Computed values

Compound	Symmetry	System	Theory	Remark	Result
Mn₅Si₃	P6₃/mcm	+0.5% biaxial strain in the (0001) plane	DFT (r2SCAN)	-	strain energy 0.770 meV atom⁻¹; average in-plane normal stress (+ tensile, − compressive) 2.698 GPa
Si₄Ge₃Sn	Pmm2	+1.5% biaxial strain in the (010) plane	DFT (r2SCAN)	-	strain energy 5.392 meV atom⁻¹; average in-plane normal stress (+ tensile, − compressive) 2.605 GPa
CrMn₂Co	Fm3̄m	+2.4% biaxial strain in the (110) plane, other dimensions held	PET-OMat-S (machine-learned potential)	-	strain energy 17.05 meV atom⁻¹; average in-plane normal stress (+ tensile, − compressive) 9.764 GPa
MgHfTiO5	Cmc21	+0.8% biaxial strain in the (001) plane	MACE-MPA-0 (machine-learned potential)	-	strain energy 1.574 meV atom⁻¹; average in-plane normal stress (+ tensile, − compressive) 2.461 GPa
SnSc₆Te₁₀	R3̄m	-1.5% biaxial strain in the (0001) plane	r2SCAN+D3(BJ)	-	strain energy 3.800 meV atom⁻¹; average in-plane normal stress (+ tensile, − compressive) -1.370 GPa
Co₂Ag₃Cu₃	Amm2	+3% shear strain between [010] and [001]	MACE-MPA-0 (machine-learned potential)	-	strain energy 2.528 meV atom⁻¹; shear component of the stress tensor 1.904 GPa
Hf₄TiS₅Se₅	P3m1	+1% biaxial strain in the (0001) plane	PET-MAD-S 1.6+D3(BJ) (machine-learned potential)	-	strain energy 2.167 meV atom⁻¹; average in-plane normal stress (+ tensile, − compressive) 1.453 GPa
inverse perovskite Sr₃GeO	Pnma	+0.75% biaxial strain in the (001) plane	CHGNet 0.3.0+D3(BJ) (machine-learned potential)	-	strain energy 0.398 meV atom⁻¹; average in-plane normal stress (+ tensile, − compressive) 0.372 GPa
TiAu4	Pnma	+1.5% biaxial strain in the (001) plane, other dimensions held	EAM (force field)	-	strain energy 7.578 meV atom⁻¹; average in-plane normal stress (+ tensile, − compressive) 4.469 GPa
BaSrAl₄S₈	C222	-1% biaxial strain in the (100) plane	SG4	-	strain energy 1.202 meV atom⁻¹; average in-plane normal stress (+ tensile, − compressive) -0.758 GPa
WAlO4	C2/m	+2.4% biaxial strain in the (001) plane, other dimensions held	DFT (r2SCAN)	-	strain energy 20.45 meV atom⁻¹; average in-plane normal stress (+ tensile, − compressive) 13.53 GPa
PtNi₄	I4/m	+1.6% biaxial strain in the (001) plane	MEAM (force field)	-	strain energy 4.778 meV atom⁻¹; average in-plane normal stress (+ tensile, − compressive) 4.128 GPa
1T-PtS2	P-3m1	+3% biaxial strain in the (10-10) plane, other dimensions held	GFN1-xTB (tight binding)	-	strain energy -170.3 meV atom⁻¹; average in-plane normal stress (+ tensile, − compressive) 3.673 GPa
Ru4Si3Ge	R3	+2.4% uniaxial strain along [1-100]	DFT (PBEsol)	-	strain energy 6.122 meV atom⁻¹; stress along the uniaxial loading direction (positive for tension) 6.170 GPa
cubic Laves phase UAl₂	-	+1% uniaxial strain along [001]	DFT (r2SCAN)	doubtful	strain energy 0.963 meV atom⁻¹; stress along the uniaxial loading direction (positive for tension) 1.674 GPa
BiSe2	C2/m	+0.75% biaxial strain in the (001) plane	PET-MAD-S 1.6+D3(BJ) (machine-learned potential)	-	strain energy 0.893 meV atom⁻¹; average in-plane normal stress (+ tensile, − compressive) 0.672 GPa